Calculated properties

The reaction O-MoCl4* + H2 → O-MoHCl3* + HCl (co-reactant's ligand exchange; following O-H* + MoCl5 → O-MoCl4* + HCl; the grafted Mo is bonded to one O of the surface) on α-cristobalite SiO2(101) terminated by 4.9 non-geminal single silanol groups per nm² (1.63 nm² cell) was studied in transition-state theory on rev-vdW-DF2//r2SCAN+rVV10 (remark: r2SCAN+rVV10 missed its lab check on barriers), where its log10 r (r in s⁻¹ per free site), from the gas phase at 1 Torr and 100 °C equals -9.4, its log10 r (r in s⁻¹ per free site), from the gas phase at 1 Torr and 200 °C equals -6.7, its log10 r (r in s⁻¹ per free site), from the gas phase at 1 Torr and 300 °C equals -5.0 and its log10 r (r in s⁻¹ per free site), from the gas phase at 1 Torr and 400 °C equals -3.7.
Within transition-state theory on r2SCAN+rVV10, the etch step (*Si)3SiH + HCl(g) → (*Si)3SiCl + H2(g) (HCl replacing H) on Si(111) whose top-layer Si atoms each carry one H (1.15 nm² cell) (remark: this method missed its lab check on barriers) is found to have a log10 r (r in s⁻¹ per free site) from the gas phase at 1 Torr, 25 °C of -17.1, a log10 r (r in s⁻¹ per free site) from the gas phase at 1 Torr, 250 °C of -8.4, a log10 r (r in s⁻¹ per free site) from the gas phase at 1 Torr, 600 °C of -3.6 and a log10 of the first-order rate constant in s⁻¹ for reaction of the adsorbed reactant at 25 °C of -9.8.
The reaction SiHCl3(g) + H* → SiHCl2* + HCl(g) (exchange with a surface group; the two bonds swap partners) at a surface Ge atom next to Ge on hydrogen-covered silicon (001) 2×1 surface (2.36 nm² cell) was studied in transition-state theory on rev-vdW-DF2//r2SCAN+rVV10 (remark: not checked against measurements), where its log10 r (r in s⁻¹ per free site), from the gas phase at 1 Torr and 400 °C equals -8.2, its log10 r (r in s⁻¹ per free site), from the gas phase at 1 Torr and 600 °C equals -5.8, its log10 r (r in s⁻¹ per free site), from the gas phase at 1 Torr and 800 °C equals -4.2, its log10 r (r in s⁻¹ per free site), from the gas phase at 1 Torr and 1000 °C equals -3.1, its log₁₀ of the first-order rate constant for reaction from the adsorbed state, in s⁻¹, at 400 °C equals 0.8 and its log₁₀ of the first-order rate constant for reaction from the adsorbed state, in s⁻¹, at 600 °C equals 3.6.
The reaction AsH3(g) → AsH2* + H* (dissociative adsorption; AsH2 goes to the Ga atom and H to the Si atom) at the two atoms of one dimer (bare Si and bare Ga) on adsorbate-free Si(001)-(2×1) (2.36 nm² cell) was studied in transition-state theory on HSE06-D3(BJ)//r2SCAN+rVV10 (remark: r2SCAN+rVV10 missed its lab check on barriers; a lower path may exist), where its log10 r (r in s⁻¹ per free site), from the gas phase at 1 Torr and 400 °C equals 3.1, its log10 r (r in s⁻¹ per free site), from the gas phase at 1 Torr and 600 °C equals 3.2, its log10 r (r in s⁻¹ per free site), from the gas phase at 1 Torr and 800 °C equals 3.3 and its log10 r (r in s⁻¹ per free site), from the gas phase at 1 Torr and 1000 °C equals 3.4.